Task: estimate the r²SCAN+rVV10//rev-vdW-DF2 result for the reaction Ru(EtCp)(dmpd)* → Ru(EtCp)* + dmpd* on Ru(10-15) precovered with 5.9 NH per nm² (1.69 nm² cell, dmpd: 2,4-dimethylpentadienyl) (remark: the same calculation in rev-vdW-DF2 missed its lab check on clean surfaces' barriers; the layer rearranges into a higher form than its reference, and a lower one may exist; the search may have missed a lower arrangement of the layer; the clean surface was searched harder than the layer).
Answer: ΔE<sub>a</sub>,app (covered − clean), with gas-phase reference states 2.85 eV

Q: What does RPBE//rev-vdW-DF2 give for breakdown of Ir(CH<sub>2</sub>CHCH<sub>2</sub>)<sub>3</sub>* into Ir(CH<sub>2</sub>CHCH<sub>2</sub>)<sub>2</sub>* and CH<sub>2</sub>CHCH<sub>2</sub>* on an Ir(111) surface carrying a preadsorbed O layer of 7.4 atoms per nm² (lateral cell area: 1.61 nm²) (remark: it binds differently on the clean surface; the clean surface's value is doubtful)?
A: The ΔE<sub>a</sub>,app (covered − clean), with gas-phase reference states is -0.24 eV.

Q: What does optB88-vdW//rev-vdW-DF2 give for the reaction Rh(acac)3* → Rh(CH<sub>3</sub>C(O)CHC(CH<sub>2</sub>)O)(acac)2* + H* on Rh(111) precovered with 15.9 Zn per nm² (1.57 nm² cell, acac: acetylacetonate) (remark: the same calculation in rev-vdW-DF2 missed its lab check on clean surfaces' barriers; it binds differently on the clean surface)?
A: The ΔE<sub>a</sub>,app (covered − clean), with gas-phase reference states is 3.04 eV.

Q: What does rev-vdW-DF2 give for the reaction TiBr4* → TiBr3* + Br* on Si-terminated C54-TiSi2(111) precovered with 8.8 CH3 per nm² (1.36 nm² cell) (remark: this method missed its lab check on clean surfaces' barriers; the surface itself rearranges; the layer rearranges into a higher form than its reference, and a lower one may exist; may include a further rebuilding of the surface; it binds differently on the clean surface)?
A: The ΔE<sub>a</sub>,app (covered − clean), with gas-phase reference states is 1.75 eV.

Q: What does rev-vdW-DF2 give for HI* dissociation into H* and I* on N(CH<sub>3</sub>)<sub>2</sub>-covered Mo(110) (N(CH<sub>3</sub>)<sub>2</sub> coverage 4.5 nm⁻²) (lateral cell area: 1.12 nm²) (remark: this method missed its lab check on clean surfaces' barriers; the layer rearranges into a higher form than its reference, and a lower one may exist; the clean surface was searched harder than the layer; the saddle is mainly another motion than the bond's breaking; the clean surface's value is doubtful)?
A: The ΔE<sub>a</sub>,app (covered − clean), with gas-phase reference states is 0.73 eV.

Q: What does RPBE//rev-vdW-DF2 give for the dissociation of adsorbed Al(CH<sub>3</sub>)<sub>2</sub>Cl into adsorbed Al(CH<sub>3</sub>)<sub>2</sub> and Cl on Al/Ir-terminated IrAl(110) with 9.8 preadsorbed F atoms per nm² (lateral cell area: 1.02 nm²) (remark: the layer has a lower arrangement that the search missed; the saddle has no imaginary mode on a rigid slab; the surface itself rearranges; the layer rearranges into a higher form than its reference, and a lower one may exist; the search may have missed a lower arrangement of the layer; may include a further rebuilding of the surface; it binds differently on the clean surface; the clean surface's value is doubtful)?
A: The ΔE<sub>a</sub>,app (covered − clean), with gas-phase reference states is -0.56 eV.

Task: estimate the RPBE//rev-vdW-DF2 result for Si<sub>2</sub>Cl<sub>6</sub>* → SiCl<sub>2</sub>SiCl<sub>3</sub>* + Cl* over Si-terminated NbSi<sub>2</sub>(10-12) in the presence of 3.3 N(CH<sub>3</sub>)<sub>2</sub> per nm² (lateral cell area: 1.53 nm²) (remark: the layer rearranges into a higher form than its reference, and a lower one may exist; the search may have missed a lower arrangement of the layer; getting through the layer probably has a higher barrier; it binds differently on the clean surface).
Answer: ΔE<sub>a</sub>,app (covered − clean), with gas-phase reference states 0.60 eV

Task: estimate the rev-vdW-DF2 result for SiH<sub>2</sub>Cl<sub>2</sub>* dissociation into SiH<sub>2</sub>Cl* and Cl* on Si-terminated NiSi<sub>2</sub>(111) with 15.6 preadsorbed Ni atoms per nm² (lateral cell area: 1.15 nm²) (remark: this method missed its lab check on clean surfaces' barriers; it binds differently on the clean surface).
Answer: ΔE<sub>a</sub>,app (covered − clean), with gas-phase reference states -1.83 eV

Task: estimate the r²SCAN+rVV10//rev-vdW-DF2 result for the reaction AlH3(N(CH3)3)* → AlH2(N(CH3)3)* + H* on Al-terminated Al3Ti(110) precovered with 7.1 Br per nm² (lateral cell area: 1.4 nm²) (remark: the same calculation in rev-vdW-DF2 missed its lab check on clean surfaces' barriers; the layer has a lower arrangement that the search missed; the surface itself rearranges; the layer rearranges into a higher form than its reference, and a lower one may exist; the search may have missed a lower arrangement of the layer; may include a further rebuilding of the surface; it binds differently on the clean surface).
Answer: ΔE<sub>a</sub>,app (covered − clean), with gas-phase reference states 0.49 eV

Q: What does optB88-vdW//rev-vdW-DF2 give for SiH<sub>2</sub>Cl<sub>2</sub>* dissociation into SiH<sub>2</sub>Cl* and Cl* on Si-terminated Mo<sub>3</sub>Si(110) with 14.8 preadsorbed F atoms per nm² (lateral cell area: 1.35 nm²) (remark: the same calculation in rev-vdW-DF2 missed its lab check on clean surfaces' barriers; the layer has a lower arrangement that the search missed; the surface itself rearranges; counts from the reactant's rearranged layer; the top may be too high, as its layer is in a higher form than the reactant's; may include a further rebuilding of the surface; it binds differently on the clean surface)?
A: The ΔE<sub>a</sub>,app (covered − clean), with gas-phase reference states is 3.12 eV.

Q: What does optB88-vdW//rev-vdW-DF2 give for the reaction Cu(Me-amd)* → Cu(CH3NC(CH3)NCH2)* + H* on Al-terminated θ-CuAl2(001) precovered with 2.2 Me-amd per nm² (1.83 nm² cell, Me-amd: N,N'-dimethylacetamidinate) (remark: the same calculation in rev-vdW-DF2 missed its lab check on clean surfaces' barriers; the layer has a lower arrangement that the search missed; the surface itself rearranges; the layer rearranges into a higher form than its reference, and a lower one may exist; the clean surface was searched harder than the layer; the clean surface's cell may differ in width)?
A: The ΔE<sub>a</sub>,app (covered − clean), with gas-phase reference states is 1.39 eV.

Task: estimate the RPBE//rev-vdW-DF2 result for the reaction Al(CH3)2Cl* → Al(CH3)Cl* + CH3* on Al-terminated RuAl(100) precovered with 13.0 F per nm² (1.07 nm² cell) (remark: the barrier may be too high, as the path starts above the reactants' lowest state; the surface itself rearranges; the layer rearranges into a higher form than its reference, and a lower one may exist; it binds differently on the clean surface).
Answer: ΔE<sub>a</sub>,app (covered − clean), with gas-phase reference states 0.66 eV

Q: What does optB88-vdW//rev-vdW-DF2 give for the dissociation of adsorbed SiH<sub>2</sub>I<sub>2</sub> into adsorbed SiHI<sub>2</sub> and H on Co/Si-terminated CoSi(100) with 5.1 preadsorbed I atoms per nm² (lateral cell area: 1.17 nm²) (remark: the same calculation in rev-vdW-DF2 missed its lab check on clean surfaces' barriers; the layer rearranges into a higher form than its reference, and a lower one may exist; the search may have missed a lower arrangement of the layer; it binds differently on the clean surface; the clean surface's value is doubtful)?
A: The ΔE<sub>a</sub>,app (covered − clean), with gas-phase reference states is 1.93 eV.

Task: estimate the optB88-vdW//rev-vdW-DF2 result for the reaction RuCl2(CO)3* → RuCl2(CO)2* + CO* on Ru/Si-terminated CsCl-type RuSi(110) precovered with 4.1 I per nm² (lateral cell area: 0.97 nm²) (remark: the same calculation in rev-vdW-DF2 missed its lab check on clean surfaces' barriers; it binds differently on the clean surface).
Answer: ΔE<sub>a</sub>,app (covered − clean), with gas-phase reference states 2.29 eV